First-principles data

Formula & Theory & Hirshfeld charge of Ta in the first reactant [e] & Si-Si bond length (reacting bond, second reactant) [angstrom] & Si–Si Mayer BO (reacting bond of reactant 2) & Hirshfeld atomic charge of Si at the reaction center in reactant 2 [e] \\
\hline
gas-phase oxidative addition TaHCp2 + Si2H6 → TaH(SiH3)2Cp2 & ωB97X-D3(BJ) & 0.24 & 2.33 & 0.95 & 0.2 \\